First-principles data

orthorhombic Cs2Li3GaO4 (Ibam, orthorhombic), N_{O} defect, substitution level 1/16 | DFT-HSE06 | unit-cell parameter a: 5.039 Å | cell length b: 10.02 Å | lattice parameter c: 11.92 Å | mean distance between the dopant and its 4 nearest neighbours: 2.071 Å | relative change in mean atomic volume: 0.796 %
Y4O (Pm-3m), Hf substituting for Y (12-fold site), 1 in 32 | DFT-PBEsol | energy of substitution: 0.21 eV
rhombohedral Sc4IrCoNi2(11-20) surface (R-3m, rhombohedral), 6.6 Å thick film | DFT-HSE06 | density of states N(E) averaged over approximately EF ± 0.2 eV: 0.544 states/eV per atom
tetragonal CaNiSb2 (P4/nmm, tetragonal) | DFT (LDA) (remark: doubtful: it includes the strain energy of another functional's geometry) | formation energy: -0.60 eV/atom